| Crystal | Symmetry | Case | Method | Remark | Result | measured |
|---|---|---|---|---|---|---|
| MgPb3Se2Te2 | Cmmm | - | HSE06 | - | calculated band gap 0.73 eV | - |
| magnesium orthogermanate | I-42d | -3% biaxial strain in the (001) plane | HSE06+BSE | - | refractive index at 589 nm with excitons 1.784 | unstrained Mg2GeO4 (spinel, Fd-3m): refractive index 1.768 (at 589 nm) |
| D019 V3Sn | - | -0.5% biaxial strain in the (0001) plane | r2SCAN | - | calculated band gap 0.00 eV | unstrained V3Sn (A15, Pm-3n): band gap 0 eV (a metal, no gap) |
| strontium hydride | P63/mmc | - | DSH | - | calculated smallest direct gap 4.715 eV | - |
| MnCoPd2Ni2 | P2/m | +1.5% uniaxial strain along [010] | HSE06 | - | calculated band gap 0.00 eV | - |
| SbAs7O12 | P1 | - | PBEsol+D3 | - | mean electron effective mass 1.18 electron masses | - |
| Fe3Co3Ni4 | P3m1 | - | r2SCAN+rVV10 | - | calculated band gap 0.00 eV | - |
| Mg2Ge2P3As | C2 | - | SCAN0 | - | volume 22.2 Å³ per atom | - |
| CrSO4 | C2/c | - | PBEsol | - | calculated band gap 1.60 eV | - |
| AgAuGaBO4 | I-4 | - | r2SCAN | - | density 8.160 g/cm³; mean distance to the nearest neighbour 1.765 Å; lattice constant a 4.910 Å; lattice constant c 7.586 Å; mean distance from the Au site to its 4 nearest neighbours 2.372 Å | - |
| Sr4Au3Sb | I4/mmm | +2% biaxial strain in the (001) plane | HSE12s+SOC | - | calculated band gap 0.00 eV | - |
| NaRhF6 | R-3 | +0.5% biaxial strain in the (0001) plane | r2SCAN | - | density of states within about 0.2 eV of the Fermi level 0.689 states/eV per atom; spin polarisation near the Fermi level -100 %; largest spin moment on one atom 1.231 μB; mean in-plane stress, positive in tension 0.092 GPa | - |
| Nb4Ru5Ag | C2/m | - | r2SCAN | - | volume 15.8 Å³ per atom | - |
| In3GaSe4 | R3m | -1% biaxial strain in the (0001) plane | HSE06+D3 | - | calculated band gap 1.53 eV | - |
| SrYCuS2Se | Cmcm | - | r2SCAN | - | volume 23.1 Å³ per atom | - |
| Hf3ZrSe3Te5 | P3m1 | at 4 GPa | r2SCAN+rVV10 | - | density of states within about 0.4 eV of the Fermi level 0.221 states/eV per atom | - |
| Cs2TiWN4 | I-4 | - | PBEsol | doubtful | hole mass (harmonic mean over directions) 0.550 m_e | - |
| Co2Pt | P-3m1 | - | LDA | doubtful: it includes the strain energy of another functional's geometry | formation energy 0.04 eV per atom | - |
| Fe2Co2Cu5Au3 | Cm | -1.5% biaxial strain in the (001) plane | EAM (force field) | - | energy relative to the unstrained cell 1.206 meV/atom; mean in-plane stress, positive in tension -1.075 GPa | - |
| Ag4Zn5Al | P4/mmm | - | PBEsol | doubtful | density of states within about 0.2 eV of the Fermi level 0.265 states/eV per atom | - |
| LiIn5S4Se4 | P-42m | +2% uniaxial strain along [110] | DD-RSH-CAM | - | calculated band gap 2.34 eV | - |
| CsPo | Pbam | +3% biaxial strain in the (001) plane, other dimensions held | PBEsol | - | calculated band gap 0.65 eV | - |
| Cd3Zn2Se4Te | Imm2 | - | HSE06 | - | calculated band gap 1.25 eV | - |
| Ag5Sn2 | P-1 | +1.6% biaxial strain in the (010) plane, other dimensions held | PBEsol | - | density of states within about 0.2 eV of the Fermi level 0.326 states/eV per atom; energy relative to the unstrained cell 5.586 meV/atom; mean in-plane stress, positive in tension 2.863 GPa | - |
| W3MoO12 | I4mm | at 9 GPa | MS2 | - | calculated band gap 0.54 eV | - |
| C8H6N2O2S4 | P-1 | - | r2SCAN-L | - | hole mass (harmonic mean over directions) 1.047 m_e | - |
| RbAlSbH | P63mc | - | PBEsol | - | static dielectric constant 9.7 | - |
| CaCoNi3O8 | R-3m | - | PBEsol | - | transverse speed of sound in a polycrystal 3.179 km/s; elastic Debye temperature 471.2 K | - |
| Ti2Al3Ir3 | R-3m | - | PET-OMat-S (machine-learned potential) | without LO-TO splitting | highest zone-center phonon frequency 377 cm⁻¹ | - |
| CdHg2ZnS4 | P1 | - | r2SCAN | - | mean electron effective mass 0.09 electron masses | - |
| Cu2Bi | P63/mmc | - | PET-OMAD-S (machine-learned potential) | - | lowest optical phonon at the zone centre (negative if imaginary) -38.04 cm⁻¹ | - |
| Mo3VSe8 | Imm2 | - | r2SCAN+rVV10 | - | density 6.544 g/cm³; mean distance to the nearest neighbour 2.510 Å; lattice constant a 3.313 Å; lattice constant b 25.85 Å; lattice constant c 5.751 Å; mean distance from the Se site to its 3 nearest neighbours 2.517 Å | - |